First-principles data

## cubic LaFeO3 [Pm-3m]
r2SCAN results
density: 6.851 g/cm³
mean distance to the nearest neighbour: 2.106 Å
lattice constant a: 3.889 Å
mean distance from the La site to its 6 nearest neighbours: 2.750 Å
experimental value: LaFeO3 (perovskite, Pnma): density 6.631 g/cm³ (from unit-cell volume)

## Be2Ge2PBi2As [P1]
r2SCAN results
density: 6.239 g/cm³
mean distance to the nearest neighbour: 2.320 Å
lattice constant a: 5.684 Å
lattice constant b: 5.695 Å
lattice constant c: 6.933 Å
mean distance from As to its 4 nearest neighbours: 2.364 Å

## HfNbTiN3 [P312]
r2SCAN results
density: 9.105 g/cm³
mean distance to the nearest neighbour: 2.222 Å
lattice constant a: 5.234 Å
lattice constant c: 5.555 Å
mean distance from the Ti site to its 6 nearest neighbours: 2.222 Å

## Sr2Cu2Ag [Immm]
r2SCAN results
density: 5.685 g/cm³
mean distance to the nearest neighbour: 2.877 Å
lattice constant a: 4.708 Å
lattice constant b: 5.336 Å
lattice constant c: 9.539 Å
mean distance from the Ag site to its 4 nearest neighbours: 2.718 Å

## MnS2 [R-3m]
rVV10 results
density: 3.527 g/cm³
mean distance to the nearest neighbour: 2.355 Å
lattice constant a: 3.368 Å
lattice constant c: 17.12 Å
mean distance from the Mn site to its 6 nearest neighbours: 2.355 Å
experimental value: MnS2 (pyrite type (C2), Pa-3): density 3.465 g/cm³

## ZrNbSiC [P63mc]
r2SCAN results
density: 6.236 g/cm³
mean distance to the nearest neighbour: 2.359 Å
lattice constant a: 3.239 Å
lattice constant c: 13.14 Å
mean distance from the Si site to its 12 nearest neighbours: 2.996 Å

## Ag2Cu3 [R-3m]
r2SCAN results
density: 9.048 g/cm³
mean distance to the nearest neighbour: 2.526 Å
lattice constant a: 4.856 Å
lattice constant c: 10.96 Å
mean distance from the Ag site to its 13 nearest neighbours: 2.796 Å

## BaLu2As2 [I4/mmm]
r2SCAN results
density: 7.252 g/cm³
mean distance to the nearest neighbour: 2.996 Å
lattice constant a: 4.567 Å
lattice constant c: 13.99 Å
mean distance from the Lu site to its 4 nearest neighbours: 2.814 Å

## AgSr2Br5 [C2/c]
r2SCAN results
density: 4.708 g/cm³
mean distance to the nearest neighbour: 2.936 Å
lattice constant a: 16.77 Å
lattice constant b: 7.226 Å
lattice constant c: 7.997 Å
β of the conventional cell: 96.25 °

## LaRu2Ge2 [I4/mmm]
r2SCAN results
density: 8.582 g/cm³
mean distance to the nearest neighbour: 2.615 Å
lattice constant a: 4.308 Å
lattice constant c: 10.14 Å
mean distance from the Ru site to its 4 nearest neighbours: 2.438 Å
experimental value: a = 4.288, c = 10.133 Å (CeAl2Ga2 type)

## Ti2N [P63/mmc]
PBEsol results
density: 4.978 g/cm³
mean distance to the nearest neighbour: 2.119 Å
lattice constant a: 2.888 Å
lattice constant c: 10.14 Å
mean distance from the Ti site to its 3 nearest neighbours: 2.119 Å
experimental value: Ti2N (P42/mnm): density 4.913 g/cm³ (X-ray density)

## HfTiO4 [I-4m2]
r2SCAN results
density: 6.325 g/cm³
mean distance to the nearest neighbour: 1.982 Å
lattice constant a: 3.889 Å
mean distance from the Hf site to its 6 nearest neighbours: 2.063 Å
experimental value: HfTiO4 (Pbcn): density 7.21 g/cm³